[r²SCAN0] orthorhombic LiCuZnHfS4 [P222, no. 16], -2% strain applied along the [010] axis: calculated smallest direct gap = 3.574 eV
[MACE-MPA-0 (machine-learned potential)] monoclinic Mn6ZnSn [Pm, no. 6], at 2 gigapascals (remark: doubtful): volume = 13.0 Å³/atom
[r2SCAN] hexagonal VIr7 [P-6m2, no. 187]: volume = 14.0 Å³/atom
[SevenNet-l3i5 (machine-learned potential)] rhombohedral HfV2CrC4 [R3m, no. 160]: shear modulus (Hill average) = 133.7 GPa, Young's modulus (Hill average) = 349.5 GPa, elastic constant C11 = 471.8 GPa, elastic constant C12 = 208.8 GPa, elastic constant C13 = 233.6 GPa, elastic constant C33 = 421.1 GPa